First-principles data

| compound | symmetry | system | theory | surface formation energy [J/m²] |
|---|---|---|---|---|
| PbSn3 | P-4m2 | (110) surface | r2SCAN+rVV10 | 0.66 |
| LuTlTe$_2$ (10$\bar{1}$7) | No. 166 | - | r²SCAN | 0.30 |